Computed values

ScAu2 (I4/mmm, tetragonal)
functional: DFT (PBEsol)
lowest optical phonon at the zone centre (negative if imaginary): 97.86 cm⁻¹

WMo2Si6 (C222, orthorhombic), -4.5% [010] uniaxial strain, lateral dimensions fixed
functional: DFT (PBEsol)
mean distance to the nearest neighbour: 2.513 Å
shortest distance from Mo to its first shell of neighbours: 2.516 Å
longest distance from Mo to its first shell of neighbours: 2.637 Å